DFT results

| Formula | Case | Method | Remark | Result |
|---|---|---|---|---|
| clean a-Al2O3 slab | surface Al atom (bonded to 4 O, and to Cl of the adsorbate; 1.0 Å below the adsorbate-free surface's top heavy atom) beside reacted ZrCl4 (split into Cl3Zr (on Al and O) and Cl (on Al)), adsorbate coverage of 0.90 per nm² | HSE06 ΔSCF on r2SCAN+rVV10 geometries | its lab check passed, but had no case like this; one small patch, and a learned potential made the glass; other products may be lower | ΔBE(Al 2p3/2) vs. the substrate peak 0.35 eV |
| adsorbate-free Co (0001) facet | Al atom (in C2H6Al; bonded to 2 C, and to 3 Co of the surface) of the adsorbed product of the step AlHMe2 → AlMe2* + H*, adsorbate coverage of 1.19 per nm² | RPBE ΔSCF on r2SCAN+rVV10 geometries | not checked against measurements; the product may have lower forms | core-level Al 2p3/2 binding-energy shift (relative to Al bonded to H and 2 C in gaseous AlHMe2, after adding the adsorbate-free surface's work function) -2.63 eV |